Calculated properties

ordered BiSbS0.5Te2.5 (P2/m, No. 10); PET-OMat-S+D3(BJ) (machine-learned potential); bulk modulus: 39 GPa
AuCa2N (Cmcm, No. 63), (110) face, 3.4 Å slab; r2SCAN+D4; electron affinity: 1.91 eV
CoPt3Ni2 (Cmmm), (010) surface, 5.7 Å film; PBEsol+SOC; density of states within about 0.2 eV of the Fermi level: 1.565 states/eV per atom; largest spin moment on one atom: 2.008 μB; largest orbital moment on one atom, in size: 0.156 μB
Ag2AuPt (P-6m2, No. 187), (11-20) face, 4.2 Å slab; EAM (force field); surface energy: 1.54 J/m²
rhombohedral Bi2Te3 (R-3m), As substituting for Te (3-fold site), 1 in 21; PET-OMAD-S+D3(BJ) (machine-learned potential); substitution energy: 0.61 eV
ZnB2CrO6 (R-3, No. 148), neutral O self-interstitial, 40 atoms per supercell, pure elements as reference; HSE06 (remark: doubtful: it includes the strain energy of another functional's geometry); defect formation energy: 3.19 eV
MgBa2O3 (C2/c, No. 15), (001) face, 6.2 Å slab; HSE06; mean distance to the nearest neighbour: 2.128 Å; distance between the film's outermost nuclei: 4.901 Å; shortest distance between two atoms: 1.940 Å
VNiGe (P21/m); PET-OMat-S (machine-learned potential); shear modulus (Hill average): 66.83 GPa; Young's modulus (Hill average): 176.9 GPa; Poisson's ratio (Hill average): 0.324; longitudinal speed of sound in a polycrystal: 5.702 km/s; transverse speed of sound in a polycrystal: 2.911 km/s; elastic Debye temperature: 415.2 K
Zn2Pt3 (R-3m, No. 166), (0001) face, 10.6 Å slab; r²SCAN; calculated band gap: 0.00 eV
CdSn4Te5 (I4/mmm); PET-OMat-S (machine-learned potential); volume: 32.1 Å³ per atom
ferroelectric LiTaO3 (R3c), Cd substituting for Ta, 1 in 8; r2SCAN+rVV10; net spin moment of the cell: 1 μB; largest spin moment on one atom: 0.316 μB
CdLi2Ge (Fm-3m, No. 225), neutral vacancy on the Ge sublattice, 32 atoms per supercell, pure elements as reference; optB88-vdW (remark: doubtful: it includes the strain energy of another functional's geometry); defect formation energy: 0.83 eV
K2B2Se7 (P-1, No. 2); r²SCAN; calculated widest gap near the Fermi level: 2.022 eV; calculated gap between filled and empty levels: 2.022 eV
AlCsTe2 (C2/c, No. 15), (001) face, 11.9 Å slab; PBEsol; surface energy: 0.35 J/m²
Au4Pd3 (Immm); PET-MAD-S 1.6 (machine-learned potential); shear modulus (Hill average): 35.67 GPa; Young's modulus (Hill average): 98.30 GPa; highest zone-centre vibration of the computed cell: 171.6 cm⁻¹; Poisson's ratio (Hill average): 0.378; longitudinal speed of sound in a polycrystal: 3.382 km/s; transverse speed of sound in a polycrystal: 1.498 km/s
Ti8C4O3 (C2/m, No. 12); LDA; density of states within about 0.4 eV of the Fermi level: 0.425 states/eV per atom